Calculated properties

N vacancy near the interface of a SiO2 layer on the polar faces of Al0.25Ga0.75N, 3.9 Å into the Al0.25Ga0.75N from interface 1, the metal face, (0001), of Al0.25Ga0.75N against SiO2, at a site bonded to 2 Al + 2 Ga
functional: TASK
remark: one site in one model; a metastable level in HSE06; includes a wider rearrangement of the stack; not converged with the cell's size; an unsure charge correction; the same calculation in HSE06 missed its lab check
energy of the +3/+2 transition level relative to the valence-band edge of Al0.25Ga0.75N: 0.16 eV